Computed values

Task: estimate the r2SCAN result for orthorhombic CuGa<sub>3</sub>Sr (Cmcm).
Answer: width of the hyperbolic region 0.00 eV and absorptive part ε<sub>2</sub> of the interband dielectric function averaged from 800 to 2500 nm 30